## GaN, layered hexagonal, buckling suppressed by constraint, cation-site dopants Mg (16.7%) and Si (16.7%), on a wurtzite-phase (0001) template at 0% epitaxial strain, single quasirandom Ga32Mg8Si8N48 supercell
DFT-r2SCAN results
remark: not checked against measurements
lattice constant a: 3.171 Å
lattice constant c: 4.974 Å

## perovskite LaLuO3, (110) film at +2% biaxial strain, space group Pnma, pseudocubic axes a ≤ b
r²SCAN+rVV10 results
remark: not checked against measurements
a: 4.141 Å
unit cell parameter b: 4.141 Å
lattice parameter c: 4.233 Å
V_cell/Z: 72.50 Å³
mean interoctahedral B–X–B bond angle: 142.9 deg
max. cell-angle deviation from 90°: 2.6 deg

## perovskite SrHfO3 with 1 In for Hf and 1 F for O in 8 formula units, lowest arrangement found, stress-free, space group P1, pseudocubic axes a ≤ b ≤ c
r²SCAN+rVV10 results
remark: not checked against measurements
a: 4.080 Å
unit cell parameter b: 4.080 Å
lattice parameter c: 4.090 Å
V_cell/Z: 68.08 Å³
mean interoctahedral B–X–B bond angle: 156.5 deg
max. cell-angle deviation from 90°: 0.3 deg

## anatase TiO2 with 4 P for Ti and 1 Ti vacancy in 16 formula units, lowest arrangement found, stress-free, space group P1, the ideal anatase cell's axes a ≤ b
DFT (LDA) results
remark: not checked against measurements
a: 3.719 Å
unit cell parameter b: 3.956 Å
lattice parameter c: 9.549 Å
V_cell/Z: 35.12 Å³
max. cell-angle deviation from 90°: 0.7 deg

## AlN, layered hexagonal, buckling suppressed by constraint, cation-site dopants Ga (12.5%) and Gd (12.5%), fully relaxed Al36Ga6Gd6N48 supercell, one special quasi-random structure
DFT-r2SCAN results
remark: not checked against measurements
lattice constant a: 3.393 Å
lattice constant c: 4.385 Å

## perovskite SrHfO3 with 2 substitutional Nd_Sr and 1 V_Sr in 8 formula units, most stable configuration found, stress-free, Pm symmetry, pseudocubic setting (a ≤ b ≤ c)
r²SCAN+rVV10 results
remark: not checked against measurements
a: 4.040 Å
unit cell parameter b: 4.057 Å
lattice parameter c: 4.071 Å
V_cell/Z: 66.70 Å³
mean interoctahedral B–X–B bond angle: 155.3 deg
max. cell-angle deviation from 90°: 0.6 deg

## AlN, layered hexagonal, buckling suppressed by constraint, cation-site dopants Sr (12.5%) and Si (12.5%), fully relaxed Al36Sr6Si6N48 supercell, one special quasi-random structure
r²SCAN+rVV10 results
remark: not checked against measurements
lattice constant a: 3.388 Å
lattice constant c: 4.321 Å

## AlN, layered hexagonal, buckling suppressed by constraint, cation-site dopants Mg (37.5%) and Mo (12.5%), fully relaxed Al24Mg18Mo6N48 supercell, one special quasi-random structure
DFT (LDA) results
remark: not checked against measurements
lattice constant a: 3.392 Å
lattice constant c: 4.235 Å

## BaTiO3 perovskite with 2 Ba→K and 2 Ti→Nb substitutions per 8 formula units, single SQS, zero stress, space group Cm, pseudocubic a ≤ b ≤ c
r²SCAN+rVV10 results
remark: not checked against measurements
a: 3.992 Å
unit cell parameter b: 3.992 Å
lattice parameter c: 4.046 Å
V_cell/Z: 64.47 Å³
mean interoctahedral B–X–B bond angle: 172.9 deg
max. cell-angle deviation from 90°: 0.1 deg

## (Zn, W) co-doped anatase TiO2 (1 Zn_Ti + 1 W_Ti in 16 f.u.), energetically preferred among the configurations studied, free of stress, space group No. 25 (Pmm2), a ≤ b (ideal anatase host axes)
DFT (LDA) results
remark: not checked against measurements
a: 3.744 Å
unit cell parameter b: 3.754 Å
lattice parameter c: 9.539 Å
V_cell/Z: 33.51 Å³

## (Be, Zr)-codoped AlN in the rocksalt structure (16.7% and 16.7% of cation sites, respectively), fully relaxed Al32Be8Zr8N48 supercell, one special quasi-random structure
DFT-r2SCAN results
remark: not checked against measurements
lattice constant a: 4.169 Å

## Be-doped rock-salt SrO (1 Be replacing Sr in 16 formula units), relaxed to zero stress, R3m symmetry, referred to the pseudocubic cell with a ≤ b ≤ c
DFT-PBEsol results
remark: not checked against measurements
a: 5.100 Å
unit cell parameter b: 5.100 Å
lattice parameter c: 5.100 Å
V_cell/Z: 33.16 Å³
max. cell-angle deviation from 90°: 0.8 deg

## (Ba, Hf) co-substituted perovskite SrTiO3 (1 Ba on Sr sites and 1 Hf on Ti sites per 8 formula units), one quasi-random cell, stress-free, space group R3, pseudocubic axes a ≤ b ≤ c
DFT (LDA) results
remark: not checked against measurements
a: 3.893 Å
unit cell parameter b: 3.893 Å
lattice parameter c: 3.893 Å
V_cell/Z: 59.00 Å³
mean interoctahedral B–X–B bond angle: 168.3 deg
max. cell-angle deviation from 90°: 0.1 deg

## Al-doped polar orthorhombic Hf0.25Zr0.75O2 (Pca2₁) with Al on 6.25% of cation sites and charge-compensating vacancies on 1.56% of O sites, fully relaxed Zr23Hf7Al2O63 supercell, one special quasi-random structure
DFT (LDA) results
remark: not checked against measurements
lattice constant a: 5.184 Å
b-axis lattice parameter: 4.989 Å
lattice constant c: 5.013 Å

## AlN, layered hexagonal, buckling suppressed by constraint, cation-site dopants Mg (16.7%) and Ti (16.7%), on a wurtzite-phase (0001) template at 0% epitaxial strain, single quasirandom Al32Mg8Ti8N48 supercell
r²SCAN+rVV10 results
remark: not checked against measurements
lattice constant a: 3.186 Å
lattice constant c: 4.406 Å

## rutile-type TiO2–HfO2 superlattice with (101) interfaces, 3/1 periodicity in cation planes, stress-free cell of Pc symmetry, with a, b and c following the ideal rutile axes
DFT-PBEsol results
remark: not checked against measurements; the rutile cell can't hold a distortion that may lower it
a: 4.651 Å
unit cell parameter b: 4.665 Å
lattice parameter c: 3.012 Å
V_cell/Z: 32.67 Å³
max. cell-angle deviation from 90°: 0.2 deg